Computed values

Task: estimate the DFT-PBEsol result for Mo3Cu [Cmmm].
Answer: density of states N(E) averaged over approximately EF ± 0.2 eV 0.595 states/eV per atom, ⟨vF⟩ 6.121 10⁵ m/s, intraband plasma frequency ωp (isotropic average) 6.878 eV and directionally averaged resistivity–mean free path product 7.488 10⁻¹⁶ Ω m²

Task: estimate the DFT-PBEsol result for Ag2AuZn3 [R-3m].
Answer: density of states N(E) averaged over approximately EF ± 0.2 eV 0.286 states/eV per atom, intraband plasma frequency ωp (isotropic average) 7.024 eV, in-plane Drude plasma frequency 7.011 eV, directionally averaged resistivity–mean free path product 10.40 10⁻¹⁶ Ω m², ρλ perpendicular to the c-axis 10.17 10⁻¹⁶ Ω m² and ρλ figure of merit for c-axis transport 10.88 10⁻¹⁶ Ω m²

Q: What does HISS give for SrAgO2 [P4/mmm] (+1.6% uniaxial strain parallel to [001])?
A: The density of states N(E) averaged over approximately EF ± 0.2 eV is 0.120 states/eV per atom, the E_strained − E_unstrained is 1.627 meV atom⁻¹ and the stress along the uniaxial loading direction (positive for tension) is 2.272 GPa.

Task: estimate the DFT-HSE06 result for Mo4Cu [I4/m] (on the lattice of Mo4Ag).
Answer: density of states N(E) averaged over approximately EF ± 0.2 eV 0.690 states/eV per atom

Task: estimate the HSEsol result for Nb4Mo [I4/m] (-1% isotropic strain within the (001) plane).
Answer: density of states N(E) averaged over approximately EF ± 0.2 eV 0.962 states/eV per atom

Q: What does DFT (LDA) give for CuPtNiAl3 [P4mm]?
A: The density of states N(E) averaged over approximately EF ± 0.2 eV is 0.295 states/eV per atom.

Task: estimate the r²SCAN+SOC result for hR24-WB3 [R-3m].
Answer: density of states N(E) averaged over approximately EF ± 0.2 eV 0.093 states/eV per atom

Q: What does WC give for Ti3HfCN3 [P4/mmm]?
A: The density of states N(E) averaged over approximately EF ± 0.2 eV is 0.379 states/eV per atom.

Q: What does DFT (LDA) give for YRh2Sn [I4/mmm] (+4.5% shear, axes [110] and [001])?
A: The density of states N(E) averaged over approximately EF ± 0.2 eV is 0.441 states/eV per atom and the ⟨vF⟩ is 4.910 10⁵ m/s.

Task: estimate the BLYP result for AuGeAs2 [C2/m] (under 5 GPa pressure).
Answer: density of states N(E) averaged over approximately EF ± 0.2 eV 0.372 states/eV per atom and ⟨vF⟩ 8.669 10⁵ m/s

Q: What does rVV10 give for GaAl3N3P [P3m1]?
A: The density of states N(E) averaged over approximately EF ± 0.2 eV is 0.162 states/eV per atom.

Q: What does DFT-HSE06 give for Pb3SnO [Pm-3m]?
A: The density of states N(E) averaged over approximately EF ± 0.2 eV is 0.208 states/eV per atom, the VRH shear modulus G is 22.43 GPa, the Young's modulus (Voigt–Reuss–Hill average) is 59.81 GPa, the second-order elastic constant C11 is 104.9 GPa, the second-order elastic constant C12 is 37.28 GPa and the second-order elastic constant C44 is 16.94 GPa.

Task: estimate the r²SCAN+rVV10 result for GeSbTe3 [R3m] (-2.4% uniaxial strain along [1-100], other dimensions held).
Answer: density of states N(E) averaged over approximately EF ± 0.2 eV 0.421 states/eV per atom, E_strained − E_unstrained 4.184 meV atom⁻¹ and stress along the uniaxial loading direction (positive for tension) -1.874 GPa

Task: estimate the DFT-r2SCAN result for MgHfAg4 [Cmmm].
Answer: density of states N(E) averaged over approximately EF ± 0.2 eV 0.386 states/eV per atom

Task: estimate the DFT-r2SCAN result for Ta3W4Ru [Pmm2].
Answer: density of states N(E) averaged over approximately EF ± 0.2 eV 0.677 states/eV per atom

Task: estimate the DFT-r2SCAN result for Mg2Rh3In [Cmmm] (-0.75% uniaxial strain parallel to [100]).
Answer: density of states N(E) averaged over approximately EF ± 0.2 eV 0.371 states/eV per atom, E_strained − E_unstrained 0.532 meV atom⁻¹ and stress along the uniaxial loading direction (positive for tension) -1.487 GPa

Q: What does DFT-PBEsol give for Hf2Al [I4/mcm]?
A: The density of states N(E) averaged over approximately EF ± 0.2 eV is 1.039 states/eV per atom.

Task: estimate the DFT-HSE06 result for ScHfN [P-6m2].
Answer: density of states N(E) averaged over approximately EF ± 0.2 eV 0.232 states/eV per atom, VRH shear modulus G 89.39 GPa, Young's modulus (Voigt–Reuss–Hill average) 220.5 GPa, second-order elastic constant C11 327.0 GPa, second-order elastic constant C12 84.10 GPa and second-order elastic constant C13 46.59 GPa

Q: What does DFT-PBEsol give for LaNiGe [P4/nmm]?
A: The density of states N(E) averaged over approximately EF ± 0.2 eV is 0.843 states/eV per atom, the second-order elastic constant C11 is 138.8 GPa, the second-order elastic constant C12 is 49.96 GPa, the second-order elastic constant C13 is 42.47 GPa, the second-order elastic constant C33 is 95.55 GPa and the second-order elastic constant C44 is -5.07 GPa.

Task: estimate the MS0 result for TiGeSi [Cmmm] (cell parameters taken from WGeSi).
Answer: density of states N(E) averaged over approximately EF ± 0.2 eV 0.759 states/eV per atom

Q: What does DFT (LDA) give for Li5AgCu4 [Cmmm] (-2.25% uniaxial strain parallel to [100])?
A: The density of states N(E) averaged over approximately EF ± 0.2 eV is 0.295 states/eV per atom.

Task: estimate the WC result for V4NiPd [Cmmm] (+1.5% isotropic strain within the (001) plane).
Answer: density of states N(E) averaged over approximately EF ± 0.2 eV 1.082 states/eV per atom

Q: What does HISS give for Ag3Al5 [Amm2]?
A: The density of states N(E) averaged over approximately EF ± 0.2 eV is 0.221 states/eV per atom.

Task: estimate the HISS result for eta-Ti3N2.
Answer: density of states N(E) averaged over approximately EF ± 0.2 eV 0.230 states/eV per atom, VRH shear modulus G 181.4 GPa, Young's modulus (Voigt–Reuss–Hill average) 440.1 GPa, second-order elastic constant C11 524.9 GPa, second-order elastic constant C12 104.8 GPa and second-order elastic constant C13 128.9 GPa

Task: estimate the OFR2 result for InCu3O2 [R-3m].
Answer: density of states N(E) averaged over approximately EF ± 0.2 eV 0.075 states/eV per atom

Task: estimate the DFT (LDA) result for TiGe [P4/mmm].
Answer: density of states N(E) averaged over approximately EF ± 0.2 eV 0.818 states/eV per atom

Task: estimate the DFT-PBEsol result for VRuFe4 [F-43m] (cell parameters taken from TaRuFe4) (remark: doubtful).
Answer: density of states N(E) averaged over approximately EF ± 0.2 eV 1.440 states/eV per atom, spin polarisation in the vicinity of the Fermi level -5.96 % and largest atomic spin magnetic moment 1.612 μB

Task: estimate the HSEsol result for BaAg2Sn3 [P6/mmm].
Answer: density of states N(E) averaged over approximately EF ± 0.2 eV 0.299 states/eV per atom, VRH shear modulus G 22.00 GPa, Young's modulus (Voigt–Reuss–Hill average) 58.49 GPa, second-order elastic constant C11 93.76 GPa, second-order elastic constant C12 36.19 GPa and second-order elastic constant C13 35.17 GPa

Q: What does DFT-r2SCAN give for Zr4AuAlN2 [P-6m2]?
A: The density of states N(E) averaged over approximately EF ± 0.2 eV is 0.419 states/eV per atom.

Q: What does r²SCAN-L give for Zr2MoAu [Fm-3m]?
A: The density of states N(E) averaged over approximately EF ± 0.2 eV is 0.792 states/eV per atom and the ⟨vF⟩ is 4.168 10⁵ m/s.

Task: estimate the HSE12 result for Sr2Ir2AlSi [P4mm] (-4.5% (001) biaxial strain, out-of-plane dimension fixed).
Answer: density of states N(E) averaged over approximately EF ± 0.2 eV 0.461 states/eV per atom

Q: What does DFT-r2SCAN give for V3Sn [P4/mmm]?
A: The density of states N(E) averaged over approximately EF ± 0.2 eV is 0.819 states/eV per atom, the ⟨vF⟩ is 2.439 10⁵ m/s, the intraband plasma frequency ωp (isotropic average) is 3.364 eV, the in-plane Drude plasma frequency is 3.492 eV, the c-axis Drude plasma frequency is 3.093 eV and the directionally averaged resistivity–mean free path product is 13.72 10⁻¹⁶ Ω m².